Calculations on Ga₄SnSb₂Se (space group #121) with SevenNet-l3i5+D3(BJ) (machine-learned potential) yield a VRH shear modulus G of 13.11 GPa, a modulus of elasticity (Hill average) of 36.58 GPa, an elastic stiffness constant C11 of 75.30 GPa, an elastic stiffness constant C12 of 53.66 GPa, an elastic stiffness constant C13 of 49.58 GPa and an elastic stiffness constant C33 of 67.15 GPa. Calculations on AgAuTe₂ (space group #156) with HSEsol+SOC yield a density of states within about 0.2 eV of the Fermi energy of 0.531 states/eV per atom and an average Fermi velocity of 6.273 10⁵ m/s. With MS-PBEl, we obtain for Pt3Si2 (space group P-3m1) (on the lattice of Ir3Si2) a density of states within about 0.2 eV of the Fermi energy of 0.586 states/eV per atom. With DFT-LDA, we obtain for Cd₄SSe₃ (space group #6) (+1.6% (001) biaxial strain, out-of-plane dimension fixed) an energy relative to the unstrained structure of 4.819 meV/atom and a mean in-plane stress σ∥ (positive = tensile) of 1.992 GPa. Calculations on CaCu₂Ag₂ (space group #139) with GGA-PBEsol yield an atomic volume of 18.1 A^3/atom. Calculations on KCuH₂ (space group #12) (uniaxially strained by +3% along [001], zero transverse strain) with r²SCAN yield a computed band gap of 1.53 eV. With r²SCAN, we obtain for SrMg2Ag4 (space group I4/mmm) (remark: doubtful) a density of states within about 0.2 eV of the Fermi energy of 0.326 states/eV per atom. Calculations on Be₂CuAlTe₄ (space group #121) with vdW-DF2 (remark: without LO-TO splitting) yield a highest phonon wavenumber at q = 0 (without LO–TO splitting) of 420 cm⁻¹.